Simulation summary

Crystal  Symmetry  Case  Theory  Remark  Minimum first-shell coordination distance d_min of Ge [Å]  Maximum first-shell Ge–neighbour separation r_max [Å]
monoclinic Pd2Ni2GeSi3  Pm, #6  -  r2SCAN  -  2.405  2.749
Pt3NiGeSi3  Pm  -  r2SCAN  -  2.430  2.645
monoclinic GeSi4C5  Cm, #8  -  r2SCAN  -  1.944  1.964
PdNi3Ge4  Pm  -  PBEsol  -  2.301  2.813
HfTi7Si7Ge  Pm  -  r2SCAN  -  2.467  2.829
monoclinic Ga2Al2GeO8  C2/m, #12  -  PBEsol  -  1.846  1.945
monoclinic GeSi2N4  P21/m, #11  -  PBE  -  1.829  1.865
orthorhombic Si2GeO6  C222, #21  biaxial ε∥ = +3%, (100) plane  PBEsol  doubtful  1.760  1.760
orthorhombic GeSc2SeTe3  Imm2, #44  uniaxially strained by +1.6% along [010], zero transverse strain  r2SCAN  doubtful  2.832  3.100
monoclinic SnGe2Si2  Cm, #8  -  r2SCAN  -  2.393  2.637
monoclinic PtNi3GeSi3  Pm, #6  -  PBE  -  2.325  2.520
monoclinic Ti4Ni4GeSi3  Pm, #6  -  PBEsol  -  2.342  2.635